DFT results

Q: What does r2SCAN+rVV10 give for NaTlTe2 in P-6m2, no. 187?
A: The calculated band gap with spin-orbit coupling is 0.00 eV.

Task: estimate the r2SCAN+rVV10 result for Y6SbSe5 in C2/m.
Answer: calculated band gap with spin-orbit coupling 0.00 eV

Q: What does r2SCAN give for Ti2FeAu in P4/mmm, no. 123?
A: The calculated band gap with spin-orbit coupling is 0.00 eV.

Q: What does r2SCAN give for Hf4PdZn3 in P4/mmm?
A: The calculated band gap with spin-orbit coupling is 0.00 eV.

Q: What does r2SCAN give for LaNiRhSnP in P4/nmm, no. 129?
A: The calculated band gap with spin-orbit coupling is 0.00 eV.

Q: What does r2SCAN give for Sc2HfCo in Cmcm, no. 63?
A: The calculated band gap with spin-orbit coupling is 0.00 eV.

Task: estimate the r2SCAN+rVV10 result for Cu2CrTe4 in P-42m, no. 111.
Answer: calculated band gap with spin-orbit coupling 0.00 eV

Q: What does HSE06 give for RbKHg2As2 in P-3m1?
A: The calculated band gap with spin-orbit coupling is 0.14 eV.

Task: estimate the r2SCAN result for La2Zn4Al3Sn in P-4m2.
Answer: calculated band gap with spin-orbit coupling 0.00 eV

Task: estimate the HSE06 result for Ba8Bi10O27 in R-3.
Answer: calculated band gap with spin-orbit coupling 0.00 eV

Q: What does HSE06 give for Co5IrTe12 in C2/m, no. 12?
A: The calculated band gap with spin-orbit coupling is 0.00 eV.

Task: estimate the r2SCAN result for V12PtGe3 in Pmmm, no. 47.
Answer: calculated band gap with spin-orbit coupling 0.00 eV

Task: estimate the r2SCAN+rVV10 result for Sn6Sb2AsTe3 in C2/m.
Answer: calculated band gap with spin-orbit coupling 0.00 eV

Task: estimate the r2SCAN result for Pa2Ru3Si in R-3m, no. 166.
Answer: calculated band gap with spin-orbit coupling 0.00 eV

Q: What does r2SCAN+rVV10 give for La8SiBi5 in I-4, no. 82?
A: The calculated band gap with spin-orbit coupling is 0.00 eV.

Task: estimate the r2SCAN result for HfMo5 in Cmmm, no. 65.
Answer: calculated band gap with spin-orbit coupling 0.00 eV

Task: estimate the r2SCAN result for Ca2RhIrSb2 in Ibam, no. 72.
Answer: calculated band gap with spin-orbit coupling 0.00 eV

Task: estimate the r2SCAN+rVV10 result for La2GeSb in Cmcm, no. 63.
Answer: calculated band gap with spin-orbit coupling 0.00 eV

Task: estimate the HSE06 result for ScPTe in Pmmn.
Answer: calculated band gap with spin-orbit coupling 0.00 eV

Task: estimate the HSE06 result for Nb2CTeSe in P3m1.
Answer: calculated band gap with spin-orbit coupling 0.00 eV

Q: What does r2SCAN give for Rb2CdNpO6 in Fm-3m, no. 225?
A: The calculated band gap with spin-orbit coupling is 0.00 eV.

Task: estimate the r2SCAN+rVV10 result for Y8P3Te4Se in R-3m, no. 166.
Answer: calculated band gap with spin-orbit coupling 0.00 eV

Task: estimate the HSE06 result for La6TeSe2S3 in C2/m, no. 12.
Answer: calculated band gap with spin-orbit coupling 0.00 eV

Task: estimate the HSE06 result for Sn5Te6 in C2/m, no. 12.
Answer: calculated band gap with spin-orbit coupling 0.00 eV